Calculated properties

With DFT-LDA, we obtain for a W atom occupying a Sn lattice site in IrSn2 in Fm-3m (1 out of 16) (remark: doubtful: it includes the strain energy of another functional's geometry) a substitutional energy of 0.70 eV.

Calculations on a Si atom occupying a C lattice site (5-fold site) in Ti2Al2Hf2C5 in R-3m (1 out of 15) with DFT (r2SCAN) (remark: doubtful: the cells may differ in a second way, such as a distortion that only some of them made, so their differences needn't come from the stated change) yield a substitutional energy of 2.11 eV.

With BEEF-vdW, we obtain for a Pb atom occupying a Ga lattice site in ordered In0.2Ga0.8Sb in I-4 (1 out of 12) (remark: doubtful: it includes the strain energy of another functional's geometry) a substitutional energy of 1.03 eV.

With hybrid DFT (HSE06), we obtain for a vanadium atom occupying a Nb lattice site in HfTaNb in P3m1 (1 out of 9) a substitutional energy of 0.31 eV.

Calculations on a Si atom occupying a Ga lattice site (site 1 of 3) in ordered In0.5Ga0.375Al0.125Sb in Pm (1 out of 6) with hybrid DFT (HSE06) (remark: doubtful: it includes the strain energy of another functional's geometry) yield a substitutional energy of 1.63 eV.

With DFT-LDA, we obtain for a Zn atom occupying a Ga lattice site in In3Ga2AlAs6 in Pmm2 (1 out of 4) (remark: doubtful) a substitutional energy of 0.65 eV.

Calculations on an I atom occupying a Se lattice site in TaMo3S6Se2 in P-6m2 (1 out of 8) with rVV10 yield a substitutional energy of 0.19 eV.

With rev-vdW-DF2, we obtain for a La atom occupying an Y lattice site (next to 3 S and 3 Se) in Y8CSe3S4 in R-3m (1 out of 16) (remark: doubtful: it includes the strain energy of another functional's geometry) a substitutional energy of 0.13 eV.